DFT results

When TaVTe4Se4 in P2 is calculated with TPSS (remark: doubtful: it includes the strain energy of another functional's geometry), the mixing enthalpy with respect to P422 TaVTe₈ and P422 TaVSe₈ is -9.110 meV/atom.